First-principles data

r²SCAN predicts that tetragonal Gd$_{2}$MoO$_{6}$ (space group I$\bar{4}$2m) (under 8 GPa) has a net magnetic moment μ of 1.56 μ_B/atom.
rev-vdW-DF2 predicts that orthorhombic Sb (space group Imma) has a D$_{calc}$ of 6.543 g/cm³, a mean NN distance of 2.917 angstrom, a lattice constant a of 4.323 angstrom, a length of lattice vector b of 6.259 angstrom, a length of lattice vector c of 4.568 angstrom and an average distance from the Sb site to its 3 nearest neighbors of 2.994 angstrom. When Sb (α, R-3m) is measured, the density is 6684 kg/m³, or 6.684 g/cm³ (293 K).
GGA-PBEsol gives orthorhombic Co$_{2}$Ni$_{3}$Al$_{3}$ (space group Amm2) (under 10 GPa) a volume of 10.7 A^3/atom.
HISS gives hexagonal VCo$_{3}$ (space group P6$_{3}$/mmc) (biaxially strained by -3% in the (10$\bar{1}$0) plane) a computed band gap of 0.00 eV.
WC gives orthorhombic ordered AlP$_{0.5}$Sb$_{0.5}$ (space group Fdd2) (atomic ordering with I$\bar{4}$ symmetry) an energy relative to the I$\bar{4}$2d ordering of 0.000 meV per atom.
TASK predicts that trigonal MnTiSb$_{2}$ (space group P$\bar{3}$m1) (constrained to the MnHfSb$_{2}$ lattice) has a net magnetic moment μ of 1.25 μ_B/atom.
MACE-MPA-0 (machine-learned potential) predicts that cubic MoFe$_{3}$Te$_{4}$ (space group P$\bar{4}$3m) has a longitudinal wave velocity of the polycrystalline aggregate of 2.287 km s⁻¹, a transverse sound velocity v$_{t}$ of the polycrystalline aggregate of 1.364 km s⁻¹ and a Debye temperature from elastic constants of 152.8 K.
HSE06+D3(BJ) predicts that monoclinic C$_{2}$N$_{2}$O$_{6}$S$_{2}$ (space group C2/c) has a volume of 13.1 A^3/atom.